First-principles data

crystal	symmetry	functional	hole conductivity effective mass (directional harmonic mean) [m_0]
AsS2	C2/m	rev-vdW-DF2	0.263